Simulation summary

Compound, Space group, System, Method, Remark, Result
tetragonal (P42/nmc) ZrO2:Gd with Gd at a cation-site fraction of 6.25% and compensating V_O at an O-site fraction of 1.56%, -, "epitaxially strained to the (001) plane of the polar phase at 0% biaxial strain, in its own lowest-energy orientation, single Zr30Gd2O63 SQS", GGA-PBEsol, not checked against measurements, mean optical dielectric constant 5.48
alpha-Al2O3, -, "V_O–S_O, in the lowest-energy configuration along its migration path", HSE, a rival form or path lies close; not checked against measurements, "relaxation volume (charge state +2, electron reservoir at the VBM) 15.9 Å³; V_rel (q = +2, EF = CBM) 32.4 Å³"
"one Y atom on a perfect, vacancy-free 1T-TiS2 ML sheet (freestanding)", -, "adatom at its adsorption site, supercell with 48 sheet atoms", r2SCAN+rVV10, -, "WF, atom side 4.16 eV"
one V atom on free-standing monolayer 1H-MoS2 with two neighbouring S vacancies in the upper face, -, "where it lands from above, in a periodic sheet of 79 atoms", r2SCAN+rVV10, -, E_HOMO vs. vacuum level on the side with the atom -5.57 eV; energy of the lowest unoccupied state referenced to the atom-side vacuum level -4.68 eV
amorphous Ga-Zn mixed oxide with a molar Ga-to-Zn ratio of 1:5, -, "O atom (bonded to 4 Zn; 3.81 Å from the defect) at interstitial H (charge -1; as H on metal; nearest metals Zn at 1.6 Å, Zn at 1.8 Å, Zn at 2.6 Å, Ga at 2.9 Å and Zn at 3.2 Å)", HSE06 on r2SCAN geometries, such values missed their lab check; a learned potential made the glass; usually not the lowest form at this charge, ¹⁷O quadrupolar coupling constant C_Q 2.79 MHz
one H2O molecule on free-standing monolayer h-BN with a ten-atom hole (two fused rings) whose 8 rim atoms each carry one H, -, "the relaxed defect's two sides differ, and one is called the upper", HSE06-D3(BJ) on r2SCAN+rVV10 geometries, "r2SCAN+rVV10 missed its lab check on the few such cases measured; bonds of the sheet break open; the molecule pulls one of the sheet's atoms from its place; H2 comes free of the sheet; one such state, which may not be the lowest", energy relative to the free gas (dissociated) -0.82 eV
amorphous HfO2 with 6.7 OH per nm², -, "(cyclopentadienyl)tris(dimethylamido)hafnium adsorbed on a full inhibitor layer of isopropanol (bound by iPrOH + OH* → C3H7O* + H2O; 5.0 per nm²), 1.19 nm² cell", transition-state theory on r2SCAN+rVV10, not checked against measurements; one patch of a glass that a learned potential made; with estimated vibrations, Arrhenius activation energy for molecular desorption (250 °C) 0.65 eV; base-10 logarithm of the Arrhenius A factor for non-dissociative desorption in s⁻¹ at 250 °C 19.1; log10(k_des/s⁻¹) for molecular desorption at 150 °C 11.3; log10(k_des/s⁻¹) for molecular desorption at 250 °C 12.8
zinc-blende SiGe, F-43m, "Pt on Si's site, an ordered alloy, in its lowest form at each charge", HSE, not checked against measurements, "relaxation volume (charge state +1, electron reservoir at the VBM) 1.4 Å³; V_rel (q = +1, EF = CBM) -1.4 Å³; minimum dE_f/dε over defect orientations for biaxial tensile strain in the (001) plane, q = +1, EF at the VBM -50 meV/%; biaxial strain coefficient of the defect formation energy ((001) plane, tensile positive), highest value over all orientations, charge state +1, Fermi energy at the valence-band edge 10 meV/%; lowest slope of formation energy vs. tensile strain among defect orientations, uniaxial stress along [110], charge +1, Fermi level at the valence band maximum -68 meV/%; maximum strain derivative of the defect formation energy over orientations, uniaxial tension along [110], charge state +1, Fermi level at the VBM 21 meV/%"
HCl-mediated splitting of the Ga–O bond in the Ga(OH)2(H2O)-OSi(OH)3 cluster model of gallium silicate in aqueous media, -, "via initial addition of the incoming ligand to the metal, 1 M etchant as a preformed complex, 3 added explicit waters", r2SCAN-D4/SMD//B3LYP-D4, "this method missed its lab check; includes the metal's uptake of water; the metal may hold too few waters; forms with a further bridge, which can be much lower, were left out", "ΔG(separated reactants → reactant complex) at 25 °C -33.0 kJ/mol; ΔG‡(TS1) vs. separated reactants (Ga–Cl formation, 25 °C) -23.7 kJ/mol; Gibbs free energy of the first intermediate (bond intact, new non-water ligand on the metal) relative to the separated reactants at 25 °C -52.3 kJ/mol; ΔG(separated reactants → Int2) at 25 °C, with the bond still intact and a new ligand other than water on the metal -30.6 kJ/mol; ΔG(separated reactants → Ga-O cleavage TS3) at 25 °C -21.9 kJ/mol; Gibbs free energy change from the separated reactants to the product complex at 25 °C -44.2 kJ/mol"
near-interface O vacancy in SiO2/Si3N4, -, "z = 1.4 Å into a-SiO2 (z = 0 at interface 2), bonding neighbors: 2 Si", TASK, one site in one model; a metastable level in HSE06; the same calculation in HSE06 missed its lab check, thermodynamic transition level ε(+2/+1) relative to the valence band maximum of amorphous Si3N4 0.18 eV
gas-phase reaction Ga(acac)3 + H2O → Ga(OH)(acac)2 + Hacac, -, acac: acetylacetonato, ωB97M-V//PBE0-D3(BJ), not checked against measurements, "molar enthalpy of reaction, Δ_rH_m, at 298 K 63.6 kJ/mol; Gibbs free energy of reaction at 298 K and 1 bar 44 kJ/mol; Gibbs free energy of reaction at 500 K and 1 bar 30 kJ/mol; Gibbs free energy of reaction at 700 K and 1 bar 15 kJ/mol"
the gas-phase ion-pair formation e⁻ + RhOBr → RhO⁺ + Br⁻ + e⁻, -, -, CCSD(T)//ωB97X-D3(BJ), not checked against measurements; some of this molecule's thresholds have a large triples correction, thermochemical onset at 0 K 8.21 eV